{"compound": "As vacancy in the interfacial region of pseudomorphic Al0.25Ga0.75As on GaAs(001)", "system": "5.0 Å into the Al0.25Ga0.75As from interface 1, at a site bonded to 1 Al + 3 Ga", "method": "DFT-HSE06", "remark": "one site in one model; this method missed its lab check", "27Al isotropic hyperfine interaction at the main spin-bearing atom, charge state +2 [MHz]": 77.7}
{"compound": "O monovacancy near the interface of Al2O3-capped, As-terminated In0.5Ga0.5As(001)", "system": "1.8 Å into the amorphous Al2O3 from interface 1, the upper As-terminated (001) face of In0.5Ga0.5As against Al2O3, at a site bonded to 4 Al", "method": "DFT-HSE06", "remark": "one site in one model; this method missed its lab check", "27Al isotropic hyperfine interaction at the main spin-bearing atom, charge state -1 [MHz]": 326.7}